DFT results

- monoclinic ZrO₂, substitutional As impurity at the O site (AsO), O_3c site, defect charge +5, As relaxed to an interstitial-like position next to the vacated site, n_def = 1×10²⁰ cm⁻³, without scattering by free carriers, averaged over x, y and z: PBEsol (partly with r2SCAN force constants) + T-matrix and Boltzmann transport (remark: the same calculation in r2SCAN missed its lab check on dopants that give free carriers; the defect's scattering is probably a little low; the host's anharmonic force constants fit less well than usual) decrease in the lattice contribution to the thermal conductivity at 300 K 35 %, defect contribution to the thermal resistivity at 300 K 51 m K/kW
- 4H-SiC (space group P63mc), interstitial F, 4H polytype, charge +1, no free-carrier scattering, 1e20 defects/cm³, averaged over directions: r2SCAN + T-matrix and Boltzmann transport (remark: this method missed its lab check on dopants that give free carriers; the defect's scattering is probably a little low; rough, as an atom is too loosely held to be harmonic) decrease in the lattice contribution to the thermal conductivity at 300 K 42 %, defect contribution to the thermal resistivity at 300 K 1.7 m K/kW
- bixbyite In₂O₃, N interstitial (Nᵢ), [defect] = 1×10²⁰ cm⁻³, q = +3, ignoring scattering from mobile carriers: PBEsol (partly with r2SCAN force constants) + T-matrix and Boltzmann transport (remark: the same calculation in r2SCAN missed its lab check on dopants that give free carriers; the defect's scattering is probably a little low; rough, as an atom is too loosely held to be harmonic) decrease in the lattice contribution to the thermal conductivity at 300 K 31 %, defect contribution to the thermal resistivity at 300 K 34 m K/kW
- ZnO, Na interstitial (Naᵢ), +1 charge state, 1 × 10²⁰ defects per cm³, excluding scattering by free carriers, isotropic average: r2SCAN + T-matrix and Boltzmann transport (remark: this method missed its lab check on dopants that give free carriers; the defect's scattering is probably a little low) decrease in the lattice contribution to the thermal conductivity at 300 K 30 %, defect contribution to the thermal resistivity at 300 K 9.0 m K/kW
- zinc-blende InP (space group F-43m), Sr on In's site, charge -1, no free-carrier scattering, 1e20 defects/cm³: PBEsol (partly with r2SCAN force constants) + T-matrix and Boltzmann transport (remark: the same calculation in r2SCAN missed its lab check on dopants that give free carriers; the defect's scattering is probably a little low) decrease in the lattice contribution to the thermal conductivity at 300 K 67 %, defect contribution to the thermal resistivity at 300 K 39 m K/kW